Simulation summary

Formula	Symmetry	System	Method	Remark	Result
cubic VN	Fm-3m	pure shear stress on the (111) plane in the [11-2] direction	PBEsol	the same calculation in r2SCAN missed its lab check; in r2SCAN the structure is unstable, or nearly so, even before it's strained; another distortion may set in much earlier; earlier instabilities weren't tested	ideal shear strength (ISS) taken as the first peak in true stress 53.1 GPa
monoclinic ZrO2	P2_1/c	baddeleyite form, lattice parameters a < b < c, monoclinic angle β = 99°, under (110)[001] shear stress only	PBEsol	the same calculation in r2SCAN missed its lab check; the crystal gives way abruptly	ideal shear strength (ISS) taken as the first peak in true stress 11.4 GPa
cubic PtAl2	Fm-3m	CaF2-type, under pure shear stress on (111) along [1-10]	RPBE	the same calculation in r2SCAN missed its lab check; in r2SCAN an instability sets in before the peak	ideal shear strength (ISS) taken as the first peak in true stress 2.74 GPa
GaAs	F-43m	ordered alloy with Si on 1 of 8 As sites, neutral Ga8As7Si cell of symmetry F-43m, in shear on (111) along [11-2], other stresses relaxed	r2SCAN	not checked against measurements; earlier instabilities weren't tested	ideal shear strength (ISS) taken as the first peak in true stress 6.28 GPa; critical engineering shear strain at the stress peak 35 %; ideal shear strength change (τ_alloy − τ_host)/τ_host -1.2 %
hexagonal BN	P6_3mc	WZ, (0001)[2-1-10] shear loading, other σij = 0	PBEsol	the same calculation in r2SCAN missed its lab check	ideal shear strength (ISS) taken as the first peak in true stress 72.7 GPa
TaAl3	I4/mmm	D022 structure, under a constant hydrostatic pressure of 4 GPa, in shear on (001) along [010], other stresses relaxed, stress and strain counted from the hydrostatic state	r2SCAN	not checked against measurements; in r2SCAN an instability sets in before the peak	ideal shear strength (ISS) taken as the first peak in true stress 21.9 GPa; critical engineering shear strain at the stress peak 30 %
AlP	F-43m	in shear on (111) along [1-10], other stresses relaxed	HSE06 on r2SCAN geometries	the same calculation in r2SCAN missed its lab check	theoretical shear strength estimated at the r2SCAN peak-stress strain 8.70 GPa
cubic NiAl	Pm-3m	pure shear stress on the (112) plane in the [11-1] direction	PBEsol	the same calculation in r2SCAN missed its lab check; in r2SCAN an instability sets in before the peak	ideal shear strength (ISS) taken as the first peak in true stress 16.5 GPa